Computed values

Formula; Symmetry; System; Theory; Result
rhombohedral tin ditelluride (SnTe2); No. 166; at 2 GPa; vdW-DF2; density of electronic states g(E) within roughly 0.2 eV on either side of the Fermi level 0.780 states/eV per atom
tetragonal PbCoZrLi; No. 131; -; DFT (PBEsol); "density of electronic states g(E) within roughly 0.4 eV on either side of the Fermi level 0.449 states/eV per atom; spin polarization near the Fermi level -25.88 %; maximum atom-resolved spin moment 0.635 μB; configurational energy (F-43m ordering taken as zero) 187.2 meV atom⁻¹"